Computed values

We ran r2SCAN molecular dynamics on the recoil ejection of MoN from the surface of initially clean Mo(110) with 1.2 N atoms added per nm² (outward normal recoil on the MoN moiety as a whole, bridging ligands shared with neighbours included, surface coordination 10 Mo-Mo/3 N-Mo, Mo 1.10 Å down from the highest atom, 0.84 nm² surface cell, 0 K, 9.319 eV, one trajectory, ejecta defined as the kicked atoms with ligands still bound, less any that have separated) and found that its sum of the atomic-sphere magnetic moments of the departing fragment at 14.29 fs is 0.00 Bohr magnetons, its sum of the atomic-sphere magnetic moments of the departing fragment at 28.73 fs is 1.95 Bohr magnetons, its sum of the atomic-sphere magnetic moments of the departing fragment at 46.93 fs is 2.97 Bohr magnetons, its sum of the atomic-sphere magnetic moments of the departing fragment at 63.65 fs is 2.91 Bohr magnetons, its sum of the atomic-sphere magnetic moments of the departing fragment at 83.3 fs is 3.18 Bohr magnetons and its sum of the atomic-sphere magnetic moments of the departing fragment at 114.18 fs is 4.34 Bohr magnetons.